First-principles data

Sc2AlN3 (No. 164) by LDA (remark: doubtful: the gap is so narrow that the bands may be inverted) -> hole mass (harmonic mean over directions) 0.431 m_e
InGa3Se3S (No. 156), under 2 GPa by PBE+D3 -> hole mass (harmonic mean over directions) 0.214 m_e
Ca4PSbO (I4mm), +0.8% biaxial strain in the (001) plane by PBEsol -> hole mass (harmonic mean over directions) 0.329 m_e, energy relative to the unstrained cell 1.189 meV/atom, mean in-plane stress, positive in tension 1.016 GPa
CuBiNF (No. 156) by rev-vdW-DF2 -> hole mass (harmonic mean over directions) 2.261 m_e